DFT results

r2SCAN+D3(BJ) gives orthorhombic Al₃PSb₂ (space group Imm2) (on the lattice of Ga3PSb2) a ΘD (elastic) of 353.9 K.

GGA-PBEsol predicts that trigonal Se (space group P3₁21) has a CBM effective mass of 0.08 m_e.